Calculated properties

Compound  Space group  Case  Method  Remark  ΔEf [eV]
Ba4SrSn3O12  Im-3m  point defect v_O^{×} (next to 2 Sn), 40-atom supercell, elemental reference states  MACE-MPA-0 (machine-learned potential)  -  -1.12
YNiB4  I4/mmm  point defect v_Ni^{×}, 24-atom supercell, elemental reference states  PBEsol  -  2.95
La2Al2Ge  Cmcm  neutral Ge interstitial, 30-atom cell, from the pure elements  LDA  doubtful: it includes the strain energy of another functional's geometry  1.29
LaCoSb2  P4/nmm  point defect v_Sb^{×} (8-fold site), 32-atom supercell, elemental reference states  r2SCAN  -  1.13
LaGeI  P-3m1  point defect v_Ge^{×}, 24-atom supercell, elemental reference states  rVV10  doubtful  0.43
ZnTiO3  P-1  neutral O vacancy (2-fold site), 30-atom cell, from the pure elements  SevenNet-0 (machine-learned potential)  doubtful: a label or description may not fit the structure that was computed  4.73
Mg2Ir5AlB2  P4/mbm  point defect Mg_Al^{×}, 40-atom supercell, elemental reference states  r2SCAN  -  1.72
PdCo7Si2Ge2  Pm  point defect v_Co^{×} (site 5 of 7), 24-atom supercell, elemental reference states  r2SCAN  -  1.28